DFT results

- KAlTi2O6 (110) (space group Amm2, #38), slab thickness = 4.3 Å: LDA (remark: doubtful: it includes the strain energy of another functional's geometry) surface energy σ 0.71 J/m²
- In2Ga2P3Bi (010) (space group Cm, #8), slab thickness = 8.2 Å: MACE-MPA-0 (machine-learned potential) surface energy σ 0.40 J/m²
- MnCoAl2 (110) (space group P4/mmm, #123), slab thickness = 5.9 Å: PET-OMat-S (machine-learned potential) surface energy σ 1.90 J/m²
- KAgBr2 (10-10) (space group P-3m1, #164), slab thickness = 3.7 Å: PW91 surface energy σ 0.15 J/m²
- MnP-type nickel monosilicide (001) (space group Pnma, #62), slab thickness = 8.4 Å: vdW-DF-C09 (remark: doubtful: it includes the strain energy of another functional's geometry) surface energy σ 2.43 J/m²
- wurtzite-derived zinc silicon nitride (010), slab thickness = 9.5 Å: PET-MAD-S 1.6 (machine-learned potential) surface energy σ 2.15 J/m²
- InN (space group F-43m), (110) surface, 8.9 Å film: PBE surface energy σ 1.29 J/m²
- TaVH (space group Cm), (010) surface, 4.8 Å film: WC (remark: doubtful: it includes the strain energy of another functional's geometry) surface energy σ 2.99 J/m²
- HfWN2 (11-20) (space group P-6m2, #187), slab thickness = 8.8 Å: PBEsol (remark: doubtful: it includes the strain energy of another functional's geometry) surface energy σ 2.66 J/m²
- CoNi2Si6 (001) (space group Immm, #71), slab thickness = 5.7 Å: r2SCAN (remark: doubtful: it includes the strain energy of another functional's geometry) surface energy σ 1.70 J/m²
- NbSiAs (100) (space group P4/nmm, #129), slab thickness = 13.9 Å: r2SCAN (remark: doubtful: it includes the strain energy of another functional's geometry) surface energy σ 1.96 J/m²
- TiNiSi2 (100) (space group Pmn21, #31), slab thickness = 7.6 Å: PBEsol (remark: doubtful: it includes the strain energy of another functional's geometry) surface energy σ 1.66 J/m²
- MgSnO2 (010) (space group P21/m, #11), slab thickness = 7.0 Å: PBEsol surface energy σ 0.79 J/m²
- MgZn3S2Se2 (space group P3m1), (11-20) surface, 7.8 Å film: MACE-MPA-0 (machine-learned potential) surface energy σ 0.29 J/m²
- anti-CdCl2-type caesium oxide (11-20), slab thickness = 8.3 Å: r2SCAN+D4 (remark: doubtful: it includes the strain energy of another functional's geometry) surface energy σ 0.24 J/m²
- AlB2-type niobium diboride (11-20), slab thickness = 9.3 Å: PBEsol surface energy σ 2.97 J/m²
- β-Si3N4 (space group P63/m), (0001) surface, 5.8 Å film: r2SCAN (remark: doubtful: it includes the strain energy of another functional's geometry) surface energy σ 2.92 J/m²; vs lab value: Si3N4 (phase not stated): mean surface energy = 1.8 J/m² (clean powder surface)
- titania (001) (space group Pnma, #62), slab thickness = 18.1 Å: PBE surface energy σ 0.73 J/m²; vs lab value: TiO2 (rutile, P42/mnm): mean surface energy = 2.2 J/m² (calorimetry)
- ZnInAlO4 (space group R3m), (11-20) surface, 4.9 Å film: PBEsol (remark: doubtful: it includes the strain energy of another functional's geometry) surface energy σ 1.47 J/m²
- Sn4GeSeTe4 (space group R3m), (11-20) surface, 8.8 Å film: PET-OMAD-S (machine-learned potential) surface energy σ 0.28 J/m²
- gold (100) (space group I4/mmm, #139), slab thickness = 8.5 Å: LDA surface energy σ 1.54 J/m²; vs lab value: Au (Fm-3m): mean surface energy = 1.39 J/m² (at melting point)
- TaZrN (space group P4/nmm), (100) surface, 6.2 Å film: PET-OMAD-S (machine-learned potential) surface energy σ 2.24 J/m²
- TaW (space group Cmmm), (010) surface, 9.3 Å film: PBE surface energy σ 2.71 J/m²
- BPC2 (110) (space group P2221, #17), slab thickness = 8.6 Å: PET-OMat-S (machine-learned potential) surface energy σ 1.66 J/m²
- β-tin (110) (space group I41/amd, #141), slab thickness = 10.5 Å: PBE surface energy σ 0.47 J/m²; vs lab value: Sn (I41/amd): mean surface energy = 0.69 J/m²
- ZrTiSi4 (110) (space group F222, #22), slab thickness = 6.4 Å: r2SCAN (remark: doubtful: it includes the strain energy of another functional's geometry) surface energy σ 2.04 J/m²
- RhCo2 (space group P-3m1), (10-10) surface, 6.7 Å film: SevenNet-0 (machine-learned potential) surface energy σ 1.95 J/m²
- ScInN2 (110) (space group P4/mmm, #123), slab thickness = 4.6 Å: PET-OMAD-S+D3(BJ) (machine-learned potential) surface energy σ 1.52 J/m²
- molybdenum diphosphide (010) (space group Cmc21, #36), slab thickness = 5.6 Å: r2SCAN (remark: doubtful: it includes the strain energy of another functional's geometry) surface energy σ 1.35 J/m²
- fcc cobalt (111), slab thickness = 16.2 Å: PW91 (remark: doubtful: it includes the strain energy of another functional's geometry) surface energy σ 2.07 J/m²; vs lab value: Co (Fm-3m): mean surface energy = 2.282 J/m² (high temperature, near melting point)
- PdNiIn3 (11-20) (space group P3m1, #156), slab thickness = 4.4 Å: revPBE (remark: doubtful: it includes the strain energy of another functional's geometry) surface energy σ 0.77 J/m²
- ScAlN2 (010) (space group Pmmn, #59), slab thickness = 6.5 Å: LDA (remark: doubtful: it includes the strain energy of another functional's geometry) surface energy σ 1.38 J/m²